Computed values

Calculations on the reaction CoCp(CO)2 → Co(CO)2* + C5H5* (CoCp(CO)2 = dicarbonyl(cyclopentadienyl)cobalt) at a full inhibitor layer of aniline (bound by aniline → C6H6N* + ½ H2; 5.4 per nm²) on bare Cu(111) surface (1.48 nm² periodic slab, gas held at 10 Pa) with transition-state theory on optB88-vdW//r2SCAN+rVV10 (remark: not checked against measurements; a surface atom is drawn up, over an unknown barrier; from a constrained structure, not a true saddle; its electronic state is in doubt; with estimated vibrations) yield an Arrhenius activation energy of the reaction from the adsorbed state at 250 °C of 2.79 eV, a log10(k/s⁻¹) from the adsorbed state at 250 °C of -14.3 and a log10 of the reaction probability at 250 °C of -27.5.
With transition-state theory on optB88-vdW//r2SCAN+rVV10, we obtain for GaCl3 adsorbed on a full inhibitor layer of butanethiol (bound by BuSH → C4H9S* + ½ H2; 5.6 per nm²), less one molecule per cell, on pristine (100) surface of TiN (1.78 nm² periodic slab, gas held at 10 Pa) (remark: not checked against measurements; the reference layer relaxed to a lower form; with estimated vibrations) a base-10 logarithm of the equilibrium fractional coverage of the intact adsorbate at 250 °C, without reactions of -7.3.
With ωB97M-V//r2SCAN+rVV10, we obtain for trimethylindium adsorbed on a full inhibitor layer of aniline (bound by aniline + OH* → C6H6N* + H2O; 4.5 per nm²), less one molecule per cell, on a-Al<sub>2</sub>O<sub>3</sub> (7.2 OH/nm²) (slab cell with a surface area of 1.11 nm²) (remark: not checked against measurements; one patch of a glass that a learned potential made; the slab has a lower form) a molecular adsorption energy (negative if bound) of -1.25 eV.
Calculations on the reaction N-H* + Ru(EtCp)2 → N-Ru(EtCp)* + EtCpH (Ru(EtCp)2 = bis(ethylcyclopentadienyl)ruthenium) at a full inhibitor layer of phenol (bound by phenol → C6H5O* + H*; 1.7 per nm²) on amorphous Si<sub>3</sub>N<sub>4</sub> with 4.3 NH<sub>2</sub> and 4.3 NH per 100 Å² of surface (1.16 nm² periodic slab, gas held at 10 Pa) with transition-state theory on rev-vdW-DF2//r2SCAN+rVV10 (remark: not checked against measurements; its edge-sharing tetrahedra may be unusually reactive; one patch of a glass that a learned potential made; the slab has a lower form; with estimated vibrations) yield an Arrhenius activation energy of the reaction from the adsorbed state at 250 °C of 2.55 eV, a log10(k/s⁻¹) from the adsorbed state at 250 °C of -11.7, a log10 k<sub>r</sub> (reverse reaction, k<sub>r</sub> in s⁻¹) at 250 °C of 7.2, an E<sub>a</sub> for desorption of the gaseous product (Arrhenius, 250 °C) of 0.72 eV, a log10 of the desorption rate constant of the gaseous product in s⁻¹ at 250 °C of 11.4 and a log10 of the reaction probability at 250 °C of -21.8.
With transition-state theory on optB88-vdW//r2SCAN+rVV10, we obtain for the reaction MoO2(acac)* + H2 → (MoO2(acac)·H2)* (with its H-H bond parted) on amorphous MoO3 with 4.1 OH per nm² (a model of molybdenum's native oxide), carrying the product of O-H* + MoO2(acac)2 → O-MoO2(acac)* + Hacac (1.46 nm² periodic slab, gas held at 10 Pa) (remark: not checked against measurements; from a constrained structure, not a true saddle; one patch of a glass that a learned potential made; the precursor's own reaction is doubtful; with estimated vibrations) a log10 of net reaction events per site per second at 150 °C, disregarding competing reactions of -17.4, a log10 of net reaction events per site per second at 250 °C, disregarding competing reactions of -13.4, a log10 of net reaction events per site per second at 350 °C, disregarding competing reactions of -11.5 and a log10 of net reaction events per site per second at 450 °C, disregarding competing reactions of -11.3.
With transition-state theory on r2SCAN+rVV10, we obtain for the reaction [C6H6N]* + TaCl5 → Cl* + [C6H6N]TaCl4* at a full inhibitor layer of aniline (bound by aniline → C6H6N* + ½ H2; 2.7 per nm²) on bare W(110) surface (1.48 nm² periodic slab, gas held at 10 Pa) (remark: not checked against measurements; an unconfirmed saddle; with estimated vibrations) an Arrhenius activation energy of the reaction from the adsorbed state at 400 °C of 0.26 eV, a base-10 logarithm of the Arrhenius A factor for reaction from the adsorbed precursor state in s⁻¹ at 400 °C of 13.2, a log10(k/s⁻¹) from the adsorbed state at 400 °C of 11.3, a log10 k<sub>r</sub> (reverse reaction, k<sub>r</sub> in s⁻¹) at 400 °C of 10.2 and a lg(r<sub>f</sub> / s⁻¹) per site, reverse reaction excluded, T = 400 °C of 4.0.
Calculations on the reaction O-H* + Ta(NMe2)5 → O-Ta(NMe2)4* + HNMe2 (Ta(NMe2)5 = pentakis(dimethylamido)tantalum) on disordered RuO2 layer on Ru(0001), with 3.8 OH per nm² (a model of ruthenium's native oxide) (1.57 nm² cell, gas at 10 Pa) with transition-state theory on rev-vdW-DF2//r2SCAN+rVV10 (remark: this method missed its lab check on sticking probabilities; a structure isn't fully relaxed; its electronic state is in doubt; one patch of a glass that a learned potential made) yield a log10 of net reaction events per site per second at 150 °C, disregarding competing reactions of 4.1, a log10 of net reaction events per site per second at 250 °C, disregarding competing reactions of 4.1, a log10 of net reaction events per site per second at 350 °C, disregarding competing reactions of 4.0 and a log10 of net reaction events per site per second at 450 °C, disregarding competing reactions of 4.0.
Calculations on the reaction O-[C3H9Si]* + ZnEt2 → O-ZnEt* + [C3H9Si]Et (ZnEt2 = diethylzinc) at a full inhibitor layer of (dimethylamino)trimethylsilane (bound by SiMe3(NMe2) + H* → SiC3H9* + C2H7N; 2.5 per nm²) on amorphous HfO2 with 6.7 OH per nm² (1.19 nm² cell) with r2SCAN+rVV10 (remark: not checked against measurements; one patch of a glass that a learned potential made) yield a ΔE<sub>TS</sub> (vs. separated reactants) of 1.52 eV, an activation energy E<sub>a</sub> referenced to the adsorbed state of 2.18 eV, an E(adsorbed products) − E(separated reactants) of -0.79 eV and an overall energy change of reaction from isolated reactants to isolated products of -0.02 eV.